First-principles data

DFT (r2SCAN) run on half-Heusler VCoSn (space group F-43m, no. 216) finished: highest polar LO phonon frequency = 330 1/cm
DFT (r2SCAN) run on Mn2TiS4 (space group Imma, no. 74), at T = 300 K finished: frequency at which the normalised accumulated lattice thermal conductivity reaches 50% = 42 1/cm, frequency at which the normalised accumulated lattice thermal conductivity reaches 90% = 120 1/cm
HSE06+SOC run on In2F3 (space group C2/m, no. 12) finished: intrinsic thermopower at 900 K = -172 μV/K
HSE06+SOC run on ordered ZnTe0.5Se0.5 (space group P-4m2, no. 115) finished: thermopower of the undoped material at 900 K assuming DOS-proportional scattering = -954 μV/K